Within DFT (r2SCAN), B_C substitutional defect in the C core of a pure-edge Lomer dislocation in silicon carbide (SiC) (space group F-43m, #216) (Burgers vector 1/2⟨110⟩, line along ⟨110⟩, glide plane (001), core structure: 5/7 ring, one defect per 12.3 Å of line) (remark: the crystal between the cell's cores is strongly sheared) is found to have a distance from B to its nearest atom (in the bulk, charge -1) of 1.91 Å and a Löwdin charge of B (in the bulk, charge -1) of -1.14 e.
Within DFT (r2SCAN), B on Ga's site at the threading edge (a-type) dislocation in GaN (space group P63mc) (Burgers vector 1/3⟨11-20⟩, line along [0001], glide plane (1-100), core structure: 8 ring, one defect per 10.4 Å of line) is found to have a distance from B to its nearest atom (in the bulk, charge 0) of 1.66 Å, a Löwdin charge of B (in the bulk, charge 0) of 0.41 e and a relaxation volume (in the bulk, charge 0) of -13.2 Å³.